Crystal; System; Theory; Remark; ΔEB(Hf 4f7/2) relative to the substrate line [eV]; Initial-state Hf 4f7/2 chemical shift referenced to the substrate signal [eV]; Final-state relaxation term in BE(Hf 4f7/2) − BE(substrate Hf 4f7/2) [eV]
aminated monoclinic HfO₂(001) (bridging NH₂: 3.8 nm⁻², bridging OH: 3.8 nm⁻²); "surface Hf atom (bonded to 6 O, and to F of the adsorbate; 1.6 Å below the adsorbate-free surface's top heavy atom) beside reacted NF3 (split into F2N (on N) and F (on Hf)), coverage 0.95 per nm²"; r²SCAN ΔSCF on r²SCAN+rVV10 geometries; "its lab check passed, but had no case like this; the surface is metastable, as it has a lower form; other products may be lower; less sure for a transition metal in a compound"; 0.22; 0.02; 0.20